Computed values

aqueous half-reaction [VO2F2]⁻ + H2O + e⁻ ⇌ [VOF2(OH)2]²⁻ / PBE0-D3(BJ)/SMD//B3LYP-D4 with no outer waters and a literature proton hydration energy (remark: the same calculation in ωB97M-V/SMD missed its lab check; the method's mean absolute error on like measurements is 0.38 V) / E° vs SHE -0.34 V
aqueous half-reaction [VOF(OH)2] + 2 H2O + H⁺ + e⁻ ⇌ [VOF(OH)(H2O)3] / PBE0-D3(BJ)/SMD//B3LYP-D4 with no outer waters (remark: the same calculation in ωB97M-V/SMD missed its lab check; the method's mean absolute error on like measurements is 0.38 V) / E° vs SHE 0.40 V
single-electron reduction of the [WO₂Cl₂(OH)(H₂O)]⁻ anion to the [WOCl₂(OH)₃]²⁻ dianion in aqueous solution / LC-ωPBE-D3(BJ)/SMD//B3LYP-D4 with no outer waters and a literature proton hydration energy (remark: the same calculation in ωB97M-V/SMD missed its lab check; the method's mean absolute error on like measurements is 0.44 V) / E° vs SHE -0.72 V
aqueous [Ru(C₁₀H₁₂N₂O₈)(H₂O)]⁻/[Ru(C₁₀H₁₂N₂O₈)(H₂O)]²⁻ couple, ligand, in any protonation state: ethylenediaminetetraacetate / ωB97M-V/SMD//B3LYP-D4 with no outer waters and a literature proton hydration energy (remark: this method missed its lab check; the method's mean absolute error on like measurements is 0.49 V) / E° vs SHE -0.10 V
cathodic half-reaction [WOF₄(OH)]⁻ + H⁺ + e⁻ → [WOF₄(H₂O)]⁻ in aqueous medium / PBE0-D3(BJ)/SMD//B3LYP-D4 with 12 explicit outer waters (remark: the method's mean absolute error on like measurements is 0.19 V) / E° vs SHE -0.15 V
aqueous half-reaction [PtCl(OH)₅]²⁻ + 2 H⁺ + 2 e⁻ → [PtCl(OH)₃]²⁻ + 2 H₂O / PBE0-D3(BJ)/SMD//B3LYP-D4 with 12 explicit outer waters (remark: the method's mean absolute error on like measurements is 0.19 V) / E° vs SHE 0.89 V
aqueous reduction half-cell reaction [TiF(OH)₃(H₂O)₂] + H⁺ + e⁻ ⇌ [TiF(OH)₂(H₂O)₃] / ωB97M-V/SMD//B3LYP-D4 with no outer waters (remark: this method missed its lab check; the method's mean absolute error on like measurements is 0.49 V) / E° vs SHE -0.28 V
the aqueous half-reaction [CuF2(H2O)4]⁺ + e⁻ ⇌ [CuF2(H2O)4] / LC-ωPBE-D3(BJ)/SMD//B3LYP-D4 with no outer waters and a literature proton hydration energy (remark: the same calculation in ωB97M-V/SMD missed its lab check; the method's mean absolute error on like measurements is 0.44 V) / E° vs SHE 2.84 V
aqueous [Co(C₂O₄)(H₂O)₄]⁺/[Co(C₂O₄)(H₂O)₄] redox couple, ligand, in any protonation state: oxalate / r2SCAN-D4/SMD//B3LYP-D4 with no outer waters and a literature proton hydration energy (remark: the same calculation in ωB97M-V/SMD missed its lab check; the method's mean absolute error on like measurements is 0.26 V) / E° vs SHE 1.04 V
cathodic half-reaction [Cu(C₉H₆NO)(H₂O)₃]⁺ + e⁻ → [Cu(C₉H₆NO)(H₂O)] + 2 H₂O in aqueous medium, ligand, in any protonation state: 8-hydroxyquinolinate / ωB97M-V/SMD//B3LYP-D4 with 12 explicit outer waters (remark: the method's mean absolute error on like measurements is 0.19 V) / E° vs SHE -0.15 V
half-cell reaction [AsO₃(C₆H₅O₂)]²⁻(aq) + 2 H⁺(aq) + 2 e⁻ ⇌ [AsO(C₆H₄O₂)(OH)]²⁻(aq) + H₂O in water, ligand, in any protonation state: catecholate / DLPNO-CCSD(T)/CBS//B3LYP-D4 plus ωB97M-V/SMD solvation with no outer waters (remark: the same calculation in ωB97M-V/SMD missed its lab check; the method's mean absolute error on like measurements is 0.29 V) / E° vs SHE 0.30 V
the aqueous half-reaction [Cu(H2PO2)(H2O)5]⁺ + e⁻ ⇌ [Cu(H2PO2)(H2O)2] + 3 H2O, ligand, in any protonation state: hypophosphite / r2SCAN-D4/SMD//B3LYP-D4 with 12 explicit outer waters (remark: the method's mean absolute error on like measurements is 0.30 V) / E° vs SHE 0.05 V
cathodic half-reaction [WO₂F₃(H₂O)]⁻ + H⁺ + e⁻ → [WOF₃(OH)(H₂O)]⁻ in aqueous medium / r2SCAN-D4/SMD//B3LYP-D4 with 12 explicit outer waters (remark: the method's mean absolute error on like measurements is 0.30 V) / E° vs SHE -0.71 V
H⁺-coupled one-electron reduction of aqueous [VO₂F₂(OH)]²⁻ to [VOF₂(OH)₂]²⁻ / ωB97M-V/C-PCM//B3LYP-D4 with no outer waters (remark: the same calculation in ωB97M-V/SMD missed its lab check) / E° vs SHE 0.90 V
[CuF(H₂O)₅]²⁺ + e⁻ ⇌ [CuF(H₂O)₅]⁺ couple (aq) / LC-ωPBE-D3(BJ)/SMD//B3LYP-D4 with no outer waters and a literature proton hydration energy (remark: the same calculation in ωB97M-V/SMD missed its lab check; the method's mean absolute error on like measurements is 0.44 V) / E° vs SHE 3.21 V